| Compound | Space group | Theory | Result |
|---|---|---|---|
| Ni5B2 | C2/c | DFT (r2SCAN) | nickel 3d density of states at the Fermi energy per eV per nickel atom 0.52; boron 2p density of states at the Fermi energy per eV per boron atom 0.18 |
| Chevrel-phase SmMo6Se8 | - | DFT (r2SCAN) | bare intraband plasma frequency ħω_p 1.23 eV; minimum principal-axis bare plasma energy ħω_p,min 0.83 eV; energy of the lowest-lying plasmon 20.52 eV; percentage of solar radiation absorbed by an opaque slab 60 %; T_vis of a 10 nm film 29 %; hyperbolic spectral bandwidth Δ(ħω) 0.00 eV |